* amorphous InGaZnO4 of low density (5.53 g/cm³), O atom (neighbours Ga at 1.85 Å (which has 4 O), Zn at 1.92 Å (4 O), In at 2.14 Å (5 O), Zn at 2.42 Å (3 O); 2.54 Å from the defect) at an O vacancy (charge 0; the missing O was bonded to 1 Ga and 2 Zn; nearest metals Zn at 1.7 Å, Ga at 1.9 Å, Zn at 2.5 Å, Zn at 3.3 Å and Ga at 3.8 Å), 1 eV broadening, energy scale calibrated to ZnO's measured peak: r²SCAN with half a core hole (remark: not checked against measurements; a learned potential made the glass; it may ionize in a larger cell) O K-edge XANES peak height (absolute cross section, peak 1 of 3) 1.21 Mb, O K-edge absorption cross section at the 2nd of 3 peaks 0.90 Mb, absolute height of the 3rd of 3 oxygen K-edge absorption peaks 0.52 Mb